Compound & Symmetry & System & Functional & Remark & Result \\
\hline
MgZn$_3$Se$_3$Te & Amm2, no. 38 & - & r²SCAN & - & direction-averaged hole mass m$_h$ (harmonic mean) 0.292 mₑ \\
Ba3Zr2O7 & I4/mmm & - & PBEsol & doubtful & direction-averaged hole mass m$_h$ (harmonic mean) 1.433 mₑ \\
NaCuC$_2$ & P4/mmm, no. 123 & - & r²SCAN & - & direction-averaged hole mass m$_h$ (harmonic mean) 1.607 mₑ; median energy of optical transitions 4.192 eV \\
Sr3V2O8 & R-3m & +2% biaxial strain in the (10-10) plane, other dimensions held & LDA & doubtful & direction-averaged hole mass m$_h$ (harmonic mean) 2.090 mₑ \\
Cu$_6$TiWSe$_8$ & F$\bar{4}$3m, no. 216 & - & r²SCAN & - & direction-averaged hole mass m$_h$ (harmonic mean) 0.793 mₑ \\
thortveitite-type zinc pyrophosphate & - & - & PBEsol & - & direction-averaged hole mass m$_h$ (harmonic mean) 1.350 mₑ; median energy of optical transitions 11.01 eV \\
Ga4Se3S & P63mc & - & r²SCAN+D3(BJ) & - & direction-averaged hole mass m$_h$ (harmonic mean) 0.359 mₑ \\
Tl$_3$AgH$_4$ & Imm2, no. 44 & same cell size and shape as Cs$_3$AgH$_4$ & HLE16 & - & direction-averaged hole mass m$_h$ (harmonic mean) 0.917 mₑ \\
Al$_4$SnGeTe$_2$ & I$\bar{4}$, no. 82 & [110] axis strained uniaxially by +1.2% & r²SCAN & - & direction-averaged hole mass m$_h$ (harmonic mean) 0.225 mₑ; elastic strain energy 0.958 meV per atom; uniaxial stress (+ tensile, − compressive) 0.919 GPa \\
Na$_6$AsPS$_8$ & Pm, no. 6 & - & vdW-DF-cx & doubtful & direction-averaged hole mass m$_h$ (harmonic mean) 4.535 mₑ \\
CdZnTe$_2$ & Pna2$_1$, no. 33 & - & r²SCAN & - & direction-averaged hole mass m$_h$ (harmonic mean) 0.265 mₑ \\
PAt$_3$ & R$\bar{3}$, no. 148 & (0001) biaxial strain, ε$_∥$ = +1.5%, ε$_⊥$ = 0 & TASK & - & direction-averaged hole mass m$_h$ (harmonic mean) 1.049 mₑ \\
K$_2$AlH$_5$ & P4/mmm, no. 123 & - & vdW-DF-cx & - & direction-averaged hole mass m$_h$ (harmonic mean) 0.887 mₑ; G$_H$ 16.31 GPa; Young's modulus (Voigt–Reuss–Hill average) 39.14 GPa; stiffness matrix element C11 45.60 GPa; stiffness matrix element C12 1.05 GPa \\
Ba$_3$SrSi$_2$O$_8$ & Amm2, no. 38 & - & r²SCAN & - & direction-averaged hole mass m$_h$ (harmonic mean) 1.846 mₑ \\
BaSrScNbO$_6$ & R3, no. 146 & - & r²SCAN & doubtful & direction-averaged hole mass m$_h$ (harmonic mean) 2.556 mₑ \\
HgAl$_2$O$_4$ & P$\bar{4}$2m, no. 111 & - & MS-PBEl & doubtful & direction-averaged hole mass m$_h$ (harmonic mean) 3.245 mₑ \\